{"compound": "magnesium beryllium tungsten nitride (MgBeW₂N₄)", "space_group": "R3m", "method": "HSE06", "calculated lowest direct bandgap [eV]": 0.81}
{"compound": "Tl₂SiF₆", "space_group": "Fm-3m", "method": "HSE06", "calculated lowest direct bandgap [eV]": 6.05}
{"compound": "SrCa2O3", "space_group": "P-3m1", "method": "HSE06", "calculated lowest direct bandgap [eV]": 5.31}
{"compound": "NaLi₂TlCd₄Co₂S₈", "space_group": "P-3m1", "method": "HSE06", "calculated lowest direct bandgap [eV]": 2.53}